When the asymmetric 55.9° tilt grain boundary about [110], (-1 1 11)/(-7 7 5) in bcc Mo is calculated with RPBE (remark: not checked against measurements), the GB energy is 1.88 J/m^2.
We ran DFT (r2SCAN) on the Σ83 (119)[1-10] symmetric tilt grain boundary in diamond-cubic C (remark: not checked against measurements; a lower structure may exist) and found that its GB energy is 3.471 J/m^2 and its excess volume normalized by grain boundary area is 0.17 Å.
When the Σ5 (310) twin boundary in B20 CoSi is calculated with DFT-PBEsol (remark: not checked against measurements), the GB energy is 1.215 J/m^2.
We ran RPBE on the Σ5 (790)/(11 -3 0)[001] asymmetric tilt grain boundary in bcc W (remark: the same calculation in r2SCAN missed its lab check) and found that its GB energy is 2.579 J/m^2.
We ran DFT (r2SCAN) on the Σ3 (112)[1-10] symmetric tilt grain boundary in fcc Rh (remark: this method missed its lab check) and found that its GB energy is 0.969 J/m^2 and its area-normalised excess volume is 0.21 Å.
We ran hybrid DFT (HSE06) on the Σ37 (743)[-111] symmetric tilt grain boundary in diamond-cubic Si (remark: not checked against measurements; may depend on the cell's size) and found that its GB energy is 0.880 J/m^2.
When the asymmetric 47° (-3 7 -6)/(-3 1 -6) GB in C11b-MoSi2 is calculated with RPBE (remark: not checked against measurements; a lower structure may exist), the GB energy is 2.01 J/m^2.
We ran DFT (r2SCAN) on the asymmetric 21.8° tilt grain boundary about [0001], (5 -8 3 0)/(1 -1 0 0) in hcp Ru (remark: not checked against measurements) and found that its GB energy is 2.06 J/m^2.
We ran DFT-PBEsol on the asymmetric Σ3 (771)/(113) tilt boundary about [1-10] in rock-salt-structured MgO (remark: not checked against measurements) and found that its GB energy is 1.796 J/m^2.
We ran RPBE on the Σ51 (551)[1-10] symmetric tilt grain boundary in CsCl-type IrAl (remark: not checked against measurements) and found that its GB energy is 1.126 J/m^2.
We ran DFT (r2SCAN) on a (-113) twinning interface in monoclinic HfO2 (remark: not checked against measurements; may depend on the cell's size) and found that its GB energy is 1.351 J/m^2 and its excess volume normalized by grain boundary area is 0.13 Å.
We ran DFT-PBEsol on the Σ51 (551)[1-10] symmetric tilt grain boundary in CsCl-type RuAl (remark: not checked against measurements; may depend on the cell's size) and found that its GB energy is 1.659 J/m^2.
When the Σ13 (320)[001] symmetric tilt grain boundary in diamond-cubic Ge is calculated with DFT-PBEsol (remark: not checked against measurements), the GB energy is 0.460 J/m^2.
We ran DFT-PBEsol on the twin boundary on (0001) in WC-type MoP (remark: not checked against measurements; sensitive to the k-points) and found that its GB energy is 0.164 J/m^2.
We ran RPBE on the Σ21 (541)[-111] symmetric tilt grain boundary in rock-salt TiN (remark: not checked against measurements) and found that its GB energy is 2.038 J/m^2.
When the Σ17(223) coincidence site lattice boundary between fcc iridium grains tilted symmetrically about [1-10] is calculated with DFT (r2SCAN) (remark: this method missed its lab check), the GB energy is 1.417 J/m^2 and the area-normalised excess volume is 0.20 Å.